Pd8In2S in #123 by r2SCAN meta-GGA → resistivity times mean free path along worst axis 39.4 ×10⁻¹⁶ Ω m²
HfZr6Ti in Amm2 by r2SCAN meta-GGA → reflectance (450 nm) 61 %, reflectance (550 nm) 64 %, reflectance (633 nm) 62 %, reflectance (650 nm) 63 %
Pa2TeS in #166 by r2SCAN meta-GGA → net magnetic moment 0.2 μB/atom
PtZnGa in #8 by r2SCAN meta-GGA → unscreened plasma energy of free electrons 7.36 eV, least unscreened plasma energy over polarisations 6.36 eV, lowest plasmon 15.21 eV, plasmonic quality −ε1/ε2 at 633 nm 1.6, sunlight absorbed by an opaque piece 25 %, daylight through a 10 nm film 37 %
CaScAlSiO6 in C2 by r2SCAN meta-GGA → bulk over shear modulus 1.75, longitudinal sound speed 7.87 km/s, transverse sound speed 4.48 km/s, mean sound speed 4.98 km/s, Debye temperature 653 K, minimum lattice thermal conductivity 1.8 W/(m K)
La2Pt2Cu in #12 by r2SCAN meta-GGA → permittivity at 633 nm (ε1) -0.10, permittivity at 633 nm (ε2) 14
Sr2Au4Zn3Si in P-4m2 by r2SCAN meta-GGA → volume 21 Å³/atom
Fe2Rh4ZnAl in #123 by r2SCAN meta-GGA → resistivity times mean free path along worst axis 28.4 ×10⁻¹⁶ Ω m², spin polarisation of current 94 %
Lu(NO3)(OH)2 in #4 by r2SCAN+rVV10 shifted to the HSE06 gap → refractive index at long wavelengths 1.77, electronic permittivity 3.12, refractive index at 589 nm 1.79, birefringence at long wavelengths 0.152, birefringence at 589 nm 0.162, Abbe number 48
NH4Te2 in I-42m by r2SCAN+rVV10 → formation energy -0.2 eV/atom
RuRh2Ga4 in I4/mmm by r2SCAN meta-GGA → mean Bader charge (Ru) -0.68 e, mean Bader charge (Rh) -0.76 e, mean Bader charge (Ga) 0.55 e
KInI2 in #123 by r2SCAN+rVV10 shifted to the HSE06 gap → refractive index at 589 nm (across c) 2.57, refractive index at 589 nm (along c) 2.58